Calculated properties

* single Mn atom adsorbed on Pt(111) at a biaxial strain of −3%: r2SCAN+rVV10 d_TS(ad–Pt), shortest, lowest-barrier hop 2.45 Å, h_TS of the easiest hop (zero at the clean surface's outermost atom) 1.99 Å, Bader charge at the transition state of the lowest-barrier hop 0.96 e, adatom local spin magnetic moment, magnitude, by Hirshfeld analysis at the saddle of the minimum-barrier hop 4.63 μ_B